Computed values

According to harmonic transition-state theory on r²SCAN+rVV10//rev-vdW-DF2, the elementary step SiH₂I₂(ads) → SiHI₂(ads) + H(ads) on CO-precovered (5.7 nm⁻²) δ-Ni₂Si(100) with Ni termination, indexed in the b < a < c setting (in-plane cell area 1.05 nm²) (remark: the same calculation in rev-vdW-DF2 missed its lab check on clean surfaces' barriers; the layer rearranges into a higher form than its reference, and a lower one may exist; no saddle was found on the path) has a log10 of the backward rate constant in s⁻¹ (300 °C, per site at unit coverages) of 9.9 and a log10 of the reaction probability per collision from the gas (300 °C, if the layer doesn't block it) of 0.0. At the G0W0@ωB97X-D3(BJ)//ωB97X-D3(BJ) level, gaseous WO2I2 (name: diiododioxotungsten) (remark: not checked against measurements) shows a binding energy of occupied level 7 (counted from the highest, with levels of like energy grouped) of 12.9 eV, a binding energy of occupied level 8 (counted from the highest, with levels of like energy grouped) of 13.4 eV, a binding energy of occupied level 9 (counted from the highest, with levels of like energy grouped) of 13.6 eV, a binding energy of occupied level 10 (counted from the highest, with levels of like energy grouped) of 14.1 eV, a binding energy of occupied level 11 (counted from the highest, with levels of like energy grouped) of 14.4 eV and a binding energy of occupied level 12 (counted from the highest, with levels of like energy grouped) of 14.8 eV. At the r²SCAN on HSE06 geometries level, a Ta(Hf)-F(O) pair in ordered Hf₀.₅Zr₀.₅O₂ in Pc, No. 7 (polar orthorhombic phase, Hf and Zr in alternate (001) planes, charge -1, spin 1/2, on the O site with 2 Hf and 2 Zr at a mean 2.19 Å, about C1 symmetry, nucleus: F with 2 Zr at 2.16 to 2.33 Å, 1 Hf at 2.21 Å and 1 O at 2.47 Å, part of the defect, 3.08 Å from the atom with the most spin) (remark: this charge is never the stable one; in a test radical the isotropic part was over 25% off the all-electron value) shows an isotropic ¹⁹F hyperfine coupling a of 16.9 MHz and an axial ¹⁹F hyperfine coupling b (A∥ = a + 2b) of 3.69 MHz. At the ωB97M-V/SMD//B3LYP-D4 level, the first transition state in the aqueous oxidation of the Si-Si bond of SiH(OH)-SiH2 in the ring SiH(OH)(SiH2)5 (a cluster model of amorphous silicon) by peracetic acid (3 further explicit waters, etchant at 1 mol/L, multistep oxidation; at this point: Si-O forms and 2 H transfers) shows a Si-Si Wiberg bond order (bond to the leaving group) of 0.91, an intrinsic atomic orbital charge on the central Si of 0.72 e, an intrinsic atomic orbital charge on the leaving Si of 0.14 e and a Si-O Wiberg bond order (forming bond) of 0.34. According to PBEsol (partly with r²SCAN force constants) + T-matrix, a P(Te) center in ZnTe (q = -1) (remark: not checked against measurements; the defect's scattering is probably a little low; a charged defect's resonance can depend on the cell's size) has a lowest resonant phonon-scattering frequency (sharp or broad, from the scattering phase shifts) of 2.3 THz. According to rev-vdW-DF2, the band of the O-C stretch of CH3 bonded to O (3 modes per cell) at the reacting site after the step O-H* + Si(nPr)(OMe)3 → O-Si(nPr)(OMe)2* + MeOH on amorphous SiO2 with 4.1 OH per nm² (1.5 nm² cell) (remark: not checked against measurements; one small patch, and a learned potential made the glass; the product may have lower forms) has an infrared intensity (per cell, field normal to the surface) of 70 km/mol. At the LC-ωPBE level, a Si dangling bond (backed by two Si and one Ge, a centre of the Pb family) near the interface of SiO₂ on biaxially strained Si₀.₇₅Ge₀.₂₅(001) (in-plane lattice constant of Si) (0.9 Å into the Si0.75Ge0.25 from interface 1, total charge 0, reaction: Si• + HF → Si-F + H) (remark: one path at one site in one model; not checked against measurements) shows a reaction energy from separated reactants to separated products of 0.16 eV. According to binary-encounter-Bethe (BEB) theory on Hartree-Fock orbitals with an ωB97M-V threshold, gaseous TeCl(NHtBu) (name: (tert-butylamido)chlorotellurium) (remark: not checked against measurements) has a total electron-impact ionization cross section at 10 eV of 0.555 Å², a total electron-impact ionization cross section at 12 eV of 1.30 Å², a total electron-impact ionization cross section at 15 eV of 3.35 Å², a total electron-impact ionization cross section at 20 eV of 7.92 Å², a total electron-impact ionization cross section at 30 eV of 14.4 Å² and a total electron-impact ionization cross section at 50 eV of 19.5 Å². According to r²SCAN, sulfur substituting for silicon at the (211) twin boundary in C11b WSi₂ (1 solute atom per 0.85 nm²) (remark: not checked against measurements) has a free-surface segregation energy from a substitutional site in bulk WSi2 (negative if bound) (solute at its most stable site on either fracture surface) of -3.19 eV. According to r²SCAN + one-dimensional multiphonon theory with HSE06 coupling, a Cu(Al) center in α-Al₂O₃ (net magnetization 1 μB (q = +1), 2 μB (q = 0)) (remark: from an extrapolated curve; other routes probably dominate; such values missed their lab check badly, and real capture can be far faster) has a direct multiphonon capture cross-section at 300 K (hole capture at charge 0) of 2.5e-20 cm². According to HSE, an Irᵢ center in β-Si₃N₄ in P6₃/m, No. 176 (charge 0, spin 1/2, about C1 symmetry, nucleus: Si with 4 N at 1.73 to 1.75 Å, 3.18 Å from the atom with the most spin) (remark: the isotropic part lacks core polarization) has an isotropic ²⁹Si hyperfine coupling a of 1.83 MHz and an axial ²⁹Si hyperfine coupling b (A∥ = a + 2b) of -0.47 MHz. According to r²SCAN molecular dynamics, a recoiling N atom in Si2N2O (sinoite structure, axes c < b < a, bonded to 3 Si, 200-atom cell at 0 K, kicked about 3° off [010], 26° from pointing at a bonded neighbour, on a line that passes 0.6 Å from the N atom 2.8 Å ahead) (remark: this method missed its lab check in oxides; from the kinematics of one head-on collision with a free atom) has a minimum H ion energy to give the threshold recoil (for any lasting damage) of 104 eV, a minimum He ion energy to give the threshold recoil (for any lasting damage) of 37.6 eV, a minimum B ion energy to give the threshold recoil (for any lasting damage) of 26.4 eV, a minimum F ion energy to give the threshold recoil (for any lasting damage) of 26.6 eV, a minimum Ar ion energy to give the threshold recoil (for any lasting damage) of 33.8 eV and a minimum As ion energy to give the threshold recoil (for any lasting damage) of 49.0 eV.